Cr31Sb (I-4m2)
functional: HSE06
DOS within ~0.4 eV of EF: 0.458 states/eV per atom

Li2O (P42/mnm), (001) surface, 10.7 Å film
functional: EV93
calculated E_gap: 2.95 eV
lab value: bulk Li2O (Fm-3m): band gap 8.0 eV (single crystal)

Si2GeSn (#1), As_Sn defect (next to 4 Si), substituted fraction x = 1/8
functional: HSE06
calculated largest energy gap near the Fermi level: 0.413 eV
calculated occupied-unoccupied gap: 0.000 eV

CaCu2Al2 (P4/nmm), neutral N interstitial, 30-atom cell
functional: r²SCAN
maximum host-atom displacement: 0.492 Å

tetradymite-type Sb2SeTe2
functional: LDA
calculated occupied-unoccupied gap: 0.186 eV

CsScCdCl6 (#149), Cd_i^{×} defect, 27-atom simulation cell, with respect to the elemental phases
functional: HSE06
formation energy: 1.23 eV

Cs2PtF4Cl2 (#139)
functional: HSE06
calculated lowest direct bandgap: 3.797 eV

AcOCl (P4/nmm)
functional: PBEsol
ω_max(Γ) of the simulation cell: 490.2 cm^-1

Mg2Hf2Pt4Sb3As (#5)
functional: r²SCAN
mean bond length at the Sb site for 10-fold coordination: 2.980 Å
mean bond length at the As site for 10-fold coordination: 2.955 Å

UCuSb (#194), Y_U defect, substituted fraction x = 1/12
functional: LDA
DOS within ~0.4 eV of EF: 1.652 states/eV per atom
spin polarization P close to the Fermi level: 25.69 %
net spin magnetisation per cell: 18.59 μ_B
maximum atom-resolved spin moment: 1.888 μ_B

(100) Zr3TiO8 surface (#65), 10.1 Å thick
functional: PBEsol
E_vac − E_VBM: 7.12 eV

VIn2AlO6 (#146), Mn_V defect, substituted fraction x = 1/4
functional: r²SCAN
net spin magnetisation per cell: 10 μ_B
maximum atom-resolved spin moment: 4.057 μ_B